Calculated properties

BaAg<sub>3</sub>F<sub>12</sub> (barium silver fluoride) (R-3c, no. 167) by HSE06 → calculated E<sub>gap</sub> 0.00 eV
CsInP2S7 (C2) by HSE06 → calculated E<sub>gap</sub> 3.14 eV